DFT results

PET-OMAD-S (machine-learned potential) gives hexagonal Ti2InN in P63/mmc (-2.4% strain applied along the [1-100] axis) an E_strained − E_unstrained of 4.800 meV/atom and a σ (uniaxial, tension positive) of -4.975 GPa.